Computed values

HfZr12Al3 [P4/mmm]
functional: r²SCAN
shortest Zr–Al distance: 3.09 Å
nearest-neighbour spacing d(Zr–Zr): 3.09 Å
shortest Hf–Zr distance: 3.12 Å

orthorhombic (NH4)2AlB5O10·4H2O [#20]
functional: r²SCAN
ΔE_f: -1.57 eV atom⁻¹

orthorhombic InLaSe3Zn [#63]
functional: r2SCAN+rVV10
hole effective mass along the a axis: 0.50 m₀
effective hole mass parallel to b: 0.71 m₀
hole effective mass along [001]: 0.82 m₀

triclinic C24H12F8I2N6O2 [#2]
functional: HSE06
calculated VBM–CBM gap: 2.73 eV

Ba2Cu6GaAl [R-3m]
functional: r²SCAN
Im ε_inter at ħω = 0.5 eV: 80
Im ε_inter at ħω = 0.75 eV: 58
Im ε_inter at ħω = 1 eV: 44
Im ε_inter at ħω = 1.25 eV: 33
Im ε_inter at ħω = 1.5 eV: 26
Im ε_inter at ħω = 2 eV: 12

tetragonal B2CaCoNi [#119]
functional: r²SCAN
volume-specific absorption cross-section σ_abs/V of a small sphere in H₂O (400–700 nm): 21 μm²/μm³
volume-specific absorption cross-section σ_abs/V of a small sphere in H₂O (700–1350 nm): 7.9 μm²/μm³

La2Mg6Ga3 [P-62m]
functional: r²SCAN
partial DOS of La 5d states at E_F per eV and La atom: 0.94
partial DOS of La 4f states at E_F per eV and La atom: 0.12
partial DOS of Ga 4s states at E_F per eV and Ga atom: 0.017
partial DOS of Ga 4p states at E_F per eV and Ga atom: 0.73

lammerite (cupric arsenate) [#14]
functional: r2SCAN+U
ΔE_f: -1.16 eV atom⁻¹
lab value: formation enthalpy -1522.6 kJ/mol (298 K)

orthorhombic AcHoO3 [#62]
functional: r²SCAN
m*_DOS (electrons): 0.36 m₀
effective density of states for electrons at room temperature: 5.4e+18 cm⁻³
energy offset of the second conduction band from the first: 0.27 eV
effective hole mass: 3.2 m₀
density of states effective mass of holes: 7.0 m₀
N_v at room temperature: 4.6e+20 cm⁻³

triclinic Fe3(SO4)2(OH)5·2H2O [#1]
functional: r2SCAN+U+rVV10
net spin moment: 0.00 μB/atom

LaNpN3 [Imma]
functional: r²SCAN
m_e* along b: 0.86 m₀
effective electron mass in the c direction: 0.90 m₀
conduction-band effective mass along a: 1.1 m₀

orthorhombic GaRu5Sc6 [#71]
functional: r²SCAN
mean atomic volume: 16.6 Å^3/atom

Sb2Se3 [Fdd2]
functional: GW (G0W0@HSE06)
calculated smallest direct gap: 0.62 eV
Z factor at the valence band edge: 0.76
spectral weight of the quasiparticle peak at the CBM: 0.77
calculated band-gap energy (incl. SOC): 0.49 eV
calculated minimum direct band gap with spin-orbit coupling: 0.49 eV
lab value: Sb2Se3 (Pnma): band gap 1.15 eV; Sb2Se3 (phase not stated): smallest direct gap 1.17 eV (polycrystal, stoichiometric)

monoclinic Ni3O16P4Sn [#6]
functional: HSE06
calculated smallest direct gap: 0.85 eV

orthorhombic Mn3Rh4V [#47]
functional: r²SCAN
reflectivity for light of wavelength 450 nm: 56 %
reflectivity for light of wavelength 550 nm: 60 %
reflectivity for light of wavelength 633 nm: 61 %
reflectivity for light of wavelength 650 nm: 62 %

monoclinic Co2Ni4Pt3 [#12]
functional: r²SCAN
DOS(E_F) (with SOC): 0.81 per eV per atom
cohesive energy including spin-orbit coupling: 4.87 eV atom⁻¹